Computed values

## MnAl2 [#70], (010) facet, 9.8 Å film
HSE06 results
magnetic moment: 0.99 μB/atom

## VMnCoSi [F-43m]
vdW-DF results
magnetic moment: 0.24 μB/atom

## LaScNi4 [#191]
PBEsol results
magnetic moment: 0.04 μB/atom

## Ti2CrCo [#225], (110) facet, 8.4 Å film
vdW-DF-C09 results
magnetic moment: 0.37 μB/atom

## CaMnSb2 [#129], (101) facet, 4.0 Å film
HSE06 results
remark: not the ground state
magnetic moment: 1.22 μB/atom

## Mn2Ni3 [C2/m]
r2SCAN results
remark: doubtful: the cells may be in different spin or electronic states, so their differences needn't come from the stated change
magnetic moment: 1.37 μB/atom

## Sc2Fe3Al [#194]
r2SCAN results
magnetic moment: 0.80 μB/atom

## FePt2Ni6 [C2/m], (001) surface, 7.2 Å film
PBEsol results
magnetic moment: 0.87 μB/atom